With GGA-PBE, we obtain for the (0 0 1) surface plane of monoclinic Co2Ir (C2/c, no. 15) (8.3 Å film) a net spin moment of 1.28 μB per atom. Calculations on a 2D form of rhombohedral FeMnP2Te6 (R3, no. 146) (2 layers) with rVV10 yield a net spin moment of 0.27 μB per atom. When CoPt (L1_0, P4/mmm) is measured, the saturation moment per atom is 0.95 μB (sample only partially ordered, neutron diffraction). With GGA-PBEsol, we obtain for monoclinic CoPt (C2/m, no. 12) a net spin moment of 1.10 μB per atom. With GGA-PBEsol, we obtain for hexagonal Fe2GeSn (P-6m2, no. 187) a net spin moment of 0.69 μB per atom.